First-principles data

Within PBE, ZrSnS₄ (C2/m) (at the lattice parameters of TiSnS₄) is found to have a density of states N(E) averaged over approximately EF ± 0.2 eV of 0.108 states/eV per atom.
W₂GeSi (P6̄m2) was studied in r2SCAN, where its density of states N(E) averaged over approximately EF ± 0.2 eV equals 0.302 states/eV per atom, its mean Fermi velocity ⟨vF⟩ equals 4.798 10⁵ m/s, its Voigt–Reuss–Hill shear modulus equals 117.7 GPa, its Young's modulus (Voigt–Reuss–Hill average) equals 299.9 GPa, its C11 equals 295.8 GPa and its C12 equals 136.9 GPa.
PbGe₃ (P6₃mc) (at the lattice parameters of SnGe₃) was studied in RPBE, where its density of states N(E) averaged over approximately EF ± 0.2 eV equals 0.131 states/eV per atom.
CuS (P4₂/mmc) (uniaxial strain ε = +1.5% along [110]) was studied in PBE+D4, where its density of states N(E) averaged over approximately EF ± 0.2 eV equals 0.385 states/eV per atom, its mean Fermi velocity ⟨vF⟩ equals 6.270 10⁵ m/s, its energy difference ΔE with respect to the unstrained lattice equals -0.050 meV per atom and its tension-positive uniaxial stress equals -0.059 GPa.